Simulation summary

| Compound | Space group | System | Theory | Remark | Result |
|---|---|---|---|---|---|
| SrZn3Ga | No. 107 | - | GGA-PBEsol | - | energy of formation -0.3 eV/atom |
| MnFeAl2 | P4/mmm | - | GGA-PBEsol | - | volume 12 Å³/atom |
| Zr2Si2TeSe | No. 99 | +2% equibiaxial strain in (110) | HSE | without LO-TO splitting | top optical phonon 345 cm-1 |
| Sn4S3O3 | Cm | - | r2SCAN+rVV10 | - | density 4.927 g/cm³; mean distance to the nearest neighbour 2.226 Å; lattice constant a 15.22 Å; lattice constant b 3.446 Å; lattice constant c 8.670 Å; β of the conventional cell 113.4 ° |
| MgScIrRh | No. 216 | - | GGA-PBEsol | - | energy of formation -0.7 eV/atom |
| GaSeBr | No. 11 | - | r2SCAN+D3(BJ) | - | mean distance from the Br site to its first shell of neighbours 2.277 Å |
| CsCl-type KH | - | +1.2% equibiaxial strain in (001) | r²SCAN | without LO-TO splitting | top optical phonon 410 cm-1 |
| Zr2S | No. 194 | - | r2SCAN+SOC | - | volume 20 Å³/atom |
| H2GaCl5 | No. 1 | - | HSE06+D3(BJ) | - | mean electron mass 0.74 m_e |
| BaCd2 | No. 227 | - | SevenNet-0 (machine-learned potential) | - | shear modulus (Hill average) 7.40 GPa; Young's modulus (Hill average) 20.32 GPa; elastic constant C11 37.93 GPa; elastic constant C12 21.34 GPa; elastic constant C44 6.85 GPa; Poisson's ratio (Hill average) 0.374 |
| K2AlGaS4 | No. 5 | - | r²SCAN | - | highest zone-centre vibration of the computed cell 474.4 cm⁻¹; energy of mixing from KAlS2 and KGaS2 in the C2/c structure 2.299 meV/atom |
| CuGa3P2Se2 | No. 115 | - | r2SCANh | - | calculated band gap 1.4 eV |
| MgPb2ZnSe4 | No. 111 | keeping the MgCd2ZnSe4 lattice | EV93 | - | calculated smallest direct gap 1.287 eV |
| Mo2AlC MAX phase | P63/mmc | - | GGA-PBEsol | - | lowest optical phonon at the zone centre (negative if imaginary) 79.17 cm⁻¹ |
| Ag2ZnGeSeTe3 | No. 8 | - | GGA-PBEsol | - | energy of formation -0.1 eV/atom |
| RaAg2Cl6 | No. 71 | - | PET-MAD-S 1.6 (machine-learned potential) | - | shear modulus (Hill average) 6.47 GPa; Young's modulus (Hill average) 18.23 GPa; Poisson's ratio (Hill average) 0.410; longitudinal speed of sound in a polycrystal 3.111 km/s; transverse speed of sound in a polycrystal 1.216 km/s; elastic Debye temperature 135.8 K |
| SrCa2As2 | No. 164 | - | r²SCAN | - | bulk modulus 40 GPa |
| TiMoSe2Te2 | No. 187 | - | r2SCAN+rVV10 | without LO-TO splitting | top optical phonon 330 cm-1 |
| InGeO3 | No. 162 | - | PET-MAD-S 1.6+D3(BJ) (machine-learned potential) | - | elastic constant C44 27.93 GPa; Poisson's ratio (Hill average) 0.323; longitudinal speed of sound in a polycrystal 5.562 km/s; transverse speed of sound in a polycrystal 2.845 km/s; elastic Debye temperature 389.5 K |
| Ta2Ga | No. 194 | - | HSE | - | volume 17 Å³/atom |
| GaBP2 | No. 156 | -1.5% equibiaxial strain in (0001) | revTPSS | - | calculated band gap 0.0 eV |
| Ti6C3N2 | No. 12 | - | HSE | - | density of states within about 0.4 eV of the Fermi level 0.276 states/eV per atom |
| Hf4PdCu | No. 123 | - | SevenNet-0 (machine-learned potential) | - | volume 19 Å³/atom |
| AgZn2AlTe4 | No. 121 | 1.5 GPa | GGA-PBEsol | - | volume 28 Å³/atom |
| TiTaO4 | No. 109 | - | r2SCAN+rVV10 | - | largest spin moment on one atom 0.675 μB |
| CaMg2WO6 | No. 146 | - | HSE | - | energy of formation -2.7 eV/atom |
| ordered SrSe0.8Te0.2 | No. 87 | - | PET-MAD-S 1.6 (machine-learned potential) | - | elastic constant C44 21.11 GPa; Poisson's ratio (Hill average) 0.232; longitudinal speed of sound in a polycrystal 4.159 km/s; transverse speed of sound in a polycrystal 2.456 km/s; elastic Debye temperature 254.9 K |
| LaCu2Si | No. 166 | keeping the LaNi2Si lattice | GGA-PBEsol | - | lowest optical phonon at the zone centre (negative if imaginary) 124.2 cm⁻¹ |
| KCuO | No. 63 | - | HSE12s | - | calculated band gap 2.7 eV |
| HfS2 | R-3m | at 1.5 GPa | r2SCAN+D3(BJ) | - | volume 22 Å³/atom |
| AuNiTe2 | No. 166 | - | r2SCAN+rVV10 | - | volume 21 Å³/atom |
| Ag4RhNi | No. 97 | - | r²SCAN | - | density 9.964 g/cm³; mean distance to the nearest neighbour 2.600 Å; lattice constant a 6.475 Å; lattice constant c 4.715 Å; mean distance from the Ag site to its 4 nearest neighbours 2.722 Å |